the reaction Mo((CH3)3CN)2(N(CH3)2)2* → Mo((CH3)3CN)2(N(CH3)2)* + N(CH3)2* on Mo(110) precovered with 3.4 N(CH3)2 per nm² (supercell area of 1.75 nm²) was studied in r²SCAN+rVV10//rev-vdW-DF2 (remark: the same calculation in rev-vdW-DF2 missed its lab check on clean surfaces' barriers), where its intrinsic activation energy of the surface step, from the adsorbed reactant equals 0.28 eV and its TS energy vs. gas-phase reactant equals -0.41 eV.